Simulation summary

gas-phase abstraction Ni(tmeda)Cl2 + H → Ni(CH3N(CH3)CH2CHN(CH3)CH3)Cl2 + H2, tmeda: tetramethylethylenediamine by r²SCAN-D4//ωB97X-D3(BJ) (remark: the same calculation in ωB97M-V missed its lab check on transition metals' reaction enthalpies; spin-contaminated) => enthalpy change from reactants to products at 298 K -101.1 kJ/mol
glassy SiO2 of low density, one Kr atom, in the ring of 8 Si and 8 O forming one cell's limiting constriction, whose centre lies 2.72 Å from the nearest atom of the undistorted network, shortest contact 2.95 Å for Kr···O by transition-state theory on r²SCAN+rVV10 (remark: not checked against measurements; the glass is a bond-switching model; uncertain by an order of magnitude or more; a real film may be far more permeable) => log10 of that cell's dilute-gas permeability in mol/(m s Pa) at 200 °C -15.6, log10 of that cell's dilute-gas permeability in mol/(m s Pa) at 400 °C -15.1, log10 of that cell's dilute-gas permeability in mol/(m s Pa) at 900 °C -14.6
product complex (PC) for the ligand exchange MoOCl3(g) + AlH3(g) → MoH(O)Cl2(g) + AlH2Cl(g), total electron spin 1/2 by ωB97X-D3(BJ) => r(Al–Cl) for the bond made in the reaction 2.09 Å, Mayer bond order of the new Al–Cl bond made by the reaction 1.20
the gas-phase dissociative electron attachment e⁻ + Mo(CO)(PH3) → Mo(CO)⁻ + PH3 by ωB97M-V//ωB97X-D3(BJ) (remark: not checked against measurements; a ground state's spin is unsure; spin-contaminated; the neutral has a lower form) => Eth (thermochemical, 0 K) 0.15 eV
gas-phase DEA pathway from ZrCl(NH2)3 to the fragment anion NH2⁻ and its neutral counterpart ZrCl(NH2)2 by B2GP-PLYP-D3(BJ)//ωB97X-D3(BJ) (remark: not checked against measurements) => Eth (thermochemical, 0 K) 3.63 eV
o-Hf0.25Zr0.75O2 (Pca2₁, polar) with 1.56% of O sites vacant and uncompensated, zero stress, one Zr24Hf8O63 SQS supercell, coherent switching, oxygen moving across the cation planes, Pbcm pathway by PBEsol (remark: not checked against measurements) => energy barrier for polarization reversal 132.8 meV per formula unit, end-point energy difference of the switching path (final minus initial) at fixed dopant arrangement 0.4 meV per formula unit, ½ΔP on switching, c-axis component 65.7 μC/cm2
diamond cubic Si [Fd-3m], interstitial Au, net spin 1 μB at charge 0 and 0 μB at charge -1, in a metastable form at charge -1 by DD-r²SCAN (remark: one charge is never the lowest (negative U)) => ΔQ (0/-1) 0.24 amu^½ Å, maximum ionic displacement between the 0 and -1 charge states 0.01 Å
anatase TiO2, Mn_Ti defect, most favourable atomic arrangement for each defect charge by HSE06 (remark: the supercell may bias an open shell's anisotropy; not checked against measurements) => biaxial strain coefficient of the formation energy ((001) plane, tensile strain positive) in charge state -1, Fermi energy at the valence-band maximum -137 meV/%, rate of change of formation energy with axial tensile strain, stress applied along [100] only, charge -1, electron chemical potential at the valence band maximum -54 meV/%
ring opening of adsorbed cyclo[C(CH3)(NCH3)N(CH3)SiH] to SiHC(CH3)(NCH3)2* on Ir(111) by optB88-vdW//rev-vdW-DF2 (remark: the same calculation in rev-vdW-DF2 missed its lab check; a bond is so stretched that an adsorbate may be little more than its pieces; only an estimate, as no saddle converged; a reactant or product has no intact minimum; further bonds break past the saddle) => activation energy (Ea) relative to the adsorbed reactant state 1.29 eV
the reaction CH3C(CH2)(CH3)N* → CH3C(CH2)CH3* + N* on Mo(321) by harmonic transition-state theory on r²SCAN+rVV10//rev-vdW-DF2 (remark: the same calculation in rev-vdW-DF2 missed its lab check on barriers) => log10 of the rate constant of the forward reaction in s⁻¹ at 200 °C 3.9, log10 of the rate constant of the forward reaction in s⁻¹ at 300 °C 5.7, log10 of the rate constant of the forward reaction in s⁻¹ at 400 °C 6.9, log10(k_rev/s⁻¹) at 300 °C, per site at unit coverages 2.1
gas-phase dissociative electron attachment e⁻ + ZnMeF → ZnMe⁻ + F by PBE0-D3(BJ)//ωB97X-D3(BJ) (remark: not checked against measurements) => Eth (thermochemical, 0 K) 4.61 eV
CHCN adsorbed on the Ni(111) surface by rev-vdW-DF2 (remark: this method missed its lab check) => formation energy E_f with respect to gaseous CH4, NH3 and H2 3.38 eV
amorphous Al2O3 with 7.2 OH per nm², reaction [C6H6N]* + MoO2Br2 → Br* + [C6H6N]MoO2Br at a full inhibitor layer of aniline (bound by aniline + OH* → C6H6N* + H2O; 4.5 per nm²), 1.11 nm² cell by HSE06-D3(BJ)//r²SCAN+rVV10 (remark: not checked against measurements; from a constrained structure, not a true saddle; one patch of a glass that a learned potential made; the slab has a lower form; the top may be a constrained point on the way into the layer) => transition-state level, with the zero of energy at the separated reactants 0.95 eV
an intermediate of the gas-phase oxidative addition Pt(CH3)2 + Si2H6 → Pt(SiH3)2(CH3)2, singlet, with both the old and the new bonds by ωB97X-D3(BJ) => Si–Si distance (breaking bond) 2.29 Å, Mayer bond order of the breaking Si–Si bond 0.97, r(Pt–Si) for the bond made in the reaction 2.47 Å
near-interface dangling-bond defect on a Si atom bonded to three C atoms, in SiO2 on the polar (0001)/(000-1) surfaces of 4H-SiC, 0.8 Å into the 4H-SiC from interface 1, the Si face, (0001), of 4H-SiC against SiO2, total charge 0, reaction: Si• + HCl → Si-Cl + H by LC-ωPBE + transition-state theory with a kT/h prefactor (remark: one path at one site in one model; the released atom ends up bonded, not free; an end point may not be fully relaxed; not checked against measurements) => common logarithm of the zero-point-corrected back-reaction rate in s⁻¹ at 125 °C -21.3, common logarithm of the zero-point-corrected back-reaction rate in s⁻¹ at 400 °C -7.1
bare Rh(111) slab, C atom (bonded to H and 2 C) of intact adsorbed MgCp2, surface coverage 1.01 nm⁻² by r²SCAN on r²SCAN+rVV10 geometries (remark: partly dissociated, with a bond stretched by over 18%; at best metastable, as a reacted form is lower) => ground-state q_Bader(C) -0.11 e, net Bader charge of the core-ionized carbon atom, core-hole charge included -1.24 e, Bader electrons gained by the adsorbate upon core-hole creation (overestimates the charge transfer) 0.82
bare TiN(100), octylphosphonic acid adsorbed, 1.78 nm² cell, gas at 10 Pa by transition-state theory on optB88-vdW//r²SCAN+rVV10 (remark: not checked against measurements; crowded by its periodic images; the adsorbed molecule has all but reacted) => log10 θeq of the intact molecule at 250 °C, neglecting reactions -0.1
SiBr3N(CH3)2(ads) → N(CH3)2(ads) + SiBr3(ads) on TiSi(210) (Si termination, cell axes b < c < a) by harmonic transition-state theory on RPBE//rev-vdW-DF2 (remark: the reactant is unbound in this method, so this means little) => log10 of the rate constant of the forward reaction in s⁻¹ at 200 °C -3.6, log10 of the rate constant of the forward reaction in s⁻¹ at 300 °C -0.8, log10 of the rate constant of the forward reaction in s⁻¹ at 400 °C 1.1
pair of neutral Sn and Bi atoms in vacuum, lowest-lying state found, classical elastic scattering, repulsive part of the interaction, vs. relative kinetic energy by scalar-relativistic MP2 (remark: not checked against measurements) => momentum-transfer cross section at 100 eV 5.97 Å², momentum-transfer cross section at 300 eV 3.97 Å²
monoclinic HfO2 (P21/c) alloyed with Ga and Ta at 12.5% and 12.5% of the metal sites, respectively, zero pressure, one Hf24Ga4Ta4O64 SQS by r²SCAN (remark: not checked against measurements) => mean electronic dielectric constant 4.64
an O vacancy in amorphous InGaZnO4 (cooled at 3 K/ps), 168-atom sample no. 7 by r²SCAN (remark: a learned potential made the glass; not checked against measurements; the RPA puts such levels lower in energy) => +2/0 transition level depth below the conduction band edge, from the global-minimum site of each charge state -0.03 eV
reaction SiH2CH3* → CH3* + SiH2* on Si-terminated IrSi(011) (axes b < a < c) by harmonic transition-state theory on optB88-vdW//rev-vdW-DF2 (remark: the same calculation in rev-vdW-DF2 missed its lab check on barriers) => log10 of the rate constant of the forward reaction in s⁻¹ at 200 °C 3.1, log10 of the rate constant of the forward reaction in s⁻¹ at 300 °C 4.8, log10 of the rate constant of the forward reaction in s⁻¹ at 400 °C 6.0, log10(k_rev/s⁻¹) at 300 °C, per site at unit coverages 2.1
AgCl (bulk) [Fm-3m], etch reaction AgCl(s) + SMe2(g) → AgCl(SMe2)(g) by rev-vdW-DF2//r²SCAN+rVV10 (remark: only r2SCAN+rVV10 has a lab check's verdict) => ΔE_rxn per atom removed (overall reaction) 0.61 eV
the gas-phase dissociative ionization e⁻ + Rh(OAc)3 → Rh(OAc)2 + OAc⁺ (rearranged) + 2 e⁻ by ωB97M-V//ωB97X-D3(BJ) (remark: not checked against measurements) => Eth (thermochemical, 0 K) 10.61 eV
Al(C2H5)3* → Al(C2H5)2* + C2H5* on Al/Sc-terminated Al3Sc(111) by r²SCAN+rVV10//rev-vdW-DF2 (remark: the same calculation in rev-vdW-DF2 missed its lab check) => activation energy (Ea) relative to the adsorbed reactant state 0.13 eV, transition-state energy relative to the gas-phase reactant -1.34 eV
non-crystalline In–Ga–Zn oxide with [In]:[Ga]:[Zn] = 10:1:1, In atom (neighbours O at 2.08, 2.19, 2.23, 2.27 and 2.34 Å; H at 1.84 Å; nearest metal In at 3.25 Å; 1.84 Å from the defect) at interstitial H (charge -1; as H on metal; nearest metals In at 1.8 Å, In at 2.1 Å, In at 2.8 Å, In at 2.8 Å and In at 2.8 Å) by HSE06 on r²SCAN geometries (remark: such values missed their lab check, which had only other elements; a learned potential made the glass; usually not the lowest form at this charge) => QCC C_Q for In-115 -293 MHz, quadrupolar asymmetry 0.46
Re on Hf's site beside a vacancy of S in free-standing monolayer 1T-HfS2 by r²SCAN+rVV10+SOC (remark: such values missed their lab check) => trap level Et − Ev (1+/2+) 0.51 eV, trap depth Ec − Et (1+/2+) 1.05 eV, position of the +2/+1 defect transition level relative to E_vac -6.13 eV, trap level Et − Ev (0/1+) 0.88 eV, trap depth Ec − Et (0/1+) 0.69 eV, position of the +1/0 defect transition level relative to E_vac -5.77 eV
Co(0001) (clean surface), bis(ethylcyclopentadienyl)ruthenium adsorbed on a full inhibitor layer of butanethiol (bound by BuSH → C4H9S* + ½ H2; 6.1 per nm²), simulation cell cross-section 1.47 nm² by optB88-vdW//r²SCAN+rVV10 (remark: not checked against measurements) => energy change on adsorption of the intact molecule (negative if bound) -0.68 eV
thermally activated (plasma-free) ALD of NbSi2 on NbSi2(10-12) with Si termination, half-cycles in the order NbBr5, SiH4, doses: 10 Pa for 2 s then 100 Pa for 10 s, with 5 s purges by a mean-field microkinetic model on RPBE//rev-vdW-DF2 (worse than guessing on published processes) (remark: this model missed its lab check; some by-products' volatility is assumed; saturation is unsure, as dense layers rebuild the surface; etching; that may be false, as this functional puts deposition too far uphill; the amount may depend on the film's assumed reach) => net GPC (Nb, 200 °C) -3.6 atoms/nm², net GPC (Si, 200 °C) -7.3 atoms/nm², net GPC (Nb, 300 °C) -5.0 atoms/nm², net GPC (Si, 300 °C) -10 atoms/nm², net GPC (Nb, 400 °C) -5.0 atoms/nm², net GPC (Si, 400 °C) -10 atoms/nm²
TiNi2Cu [Pmmn], r2SCAN structure, axes a < c < b by LAK + Boltzmann transport with a constant relaxation time (remark: the same calculation in r2SCAN missed its lab check on Hall coefficients for a constant mean free path; so anisotropic that a polycrystal's value can lie far from the mean) => ordinary low-field Hall coefficient RH for B ∥ a at 295 K (negative for electrons) 3.59 ×10⁻¹⁰ m³/C, ordinary low-field Hall coefficient RH for B ∥ b at 295 K (negative for electrons) -0.746 ×10⁻¹⁰ m³/C, low-field ordinary Hall coeff. (295 K, B ∥ c, n-type negative) 0.726 ×10⁻¹⁰ m³/C, ordinary Hall effect (OHE) coefficient averaged over orientations at 295 K (weak field, negative for electrons) 1.19 ×10⁻¹⁰ m³/C
Σ13 (320)[001] symmetric tilt grain boundary in rock-salt MgO by r²SCAN (remark: not checked against measurements) => work of separation, W_sep 1.60 J m⁻²
elementary step SiH2I* + * → SiHI* + H* on NiSi2(111) with Si termination by optB88-vdW//rev-vdW-DF2 (remark: not checked against measurements) => reaction energy with each species adsorbed separately 0.17 eV